Computed values

| Formula | Space group | Functional | Antimony electric field gradient (Vzz) [×10²¹ V/m²] |
|---|---|---|---|
| ordered InSb0.125As0.875 | No. 216 | r2SCAN+rVV10 | 0.00 |